1. indium substituting for hafnium near the interface of amorphous HfO<sub>2</sub> on amorphous In<sub>3</sub>GaZn<sub>2</sub>O<sub>8</sub>, interface 2, depth 0.7 Å into a-HfO<sub>2</sub>, 8 oxygen neighbors: r2SCAN (remark: one site in one model; the glass itself may hold the carrier; includes a wider rearrangement of the stack; involves a charge at which the stack's own anions bond to each other; the same calculation in HSE06 missed its lab check) (+1/-1) charge transition level above the a-In<sub>3</sub>GaZn<sub>2</sub>O<sub>8</sub> VBM 0.14 eV
2. nitrogen substituting for oxygen near the interface of amorphous Al<sub>2</sub>O<sub>3</sub> on amorphous In<sub>3</sub>GaZn<sub>2</sub>O<sub>8</sub>, within non-crystalline In<sub>3</sub>GaZn<sub>2</sub>O<sub>8</sub>, 6.9 Å from interface no. 1: r2SCAN (remark: one site in one model; a metastable level in HSE06; the glass itself may hold the carrier; the same calculation in HSE06 missed its lab check) (0/-1) charge transition level above the a-In<sub>3</sub>GaZn<sub>2</sub>O<sub>8</sub> VBM 0.36 eV